Calculated properties

At the HSE06 level, an As atom (bonded to 1 H at 1.53 Å, 2 Ga at 2.49 to 2.50 Å and 1 In at 2.66 Å; bonded to the added H; 9.7 Å into the In0.5Ga0.5As from the other interface) at interstitial H (charge +1; 9.0 Å into the In0.5Ga0.5As from the interface) in a stack of Al2O3-covered, arsenic-terminated In0.5Ga0.5As(001) (remark: one small model of the interface; the alloy is an ordered stand-in) shows an intrinsic-atomic-orbital (IAO) charge of As (ground state) of 0.02 e.